AlNaS₂ (space group No. 164) | PBEsol | bulk modulus B_0: 63 GPa
ZnPtZr (space group No. 63) | HSE06 | bulk modulus B_0: 160 GPa
La₂AsTe (space group No. 166) | LDA | bulk modulus B_0: 71 GPa
MgCdHgS3 (space group Cm) | r2SCAN | bulk modulus B_0: 60 GPa
NiRu₂W (space group No. 123) | MACE-MPA-0 (machine-learned potential) | bulk modulus B_0: 317 GPa
ordered Ba₀.₅Sr₀.₅Cu₂ (space group No. 71) | PBEsol | bulk modulus B_0: 49 GPa
LiAgS (space group Cmme) | PET-OMat-S+D3(BJ) (machine-learned potential) | bulk modulus B_0: 46 GPa
Bi₃SbSe₂Te₄ (space group No. 160) | PET-OMat-S+D3(BJ) (machine-learned potential) | bulk modulus B_0: 36 GPa